Calculated properties

We ran r2SCAN on a (011)-oriented surface of KAgZnSiO4 [Pc, no. 7] and found that its surface energy is 0.66 J m-2.